Calculated properties

formula & space group & functional & surface energy [J m-2] \\
\hline
(210)-oriented orthorhombic CaY2BeO5 surface & Pna2_1 & r2SCAN & 1.42 \\
(010)-oriented orthorhombic YCo3 surface & Cmcm & r2SCAN & 1.55 \\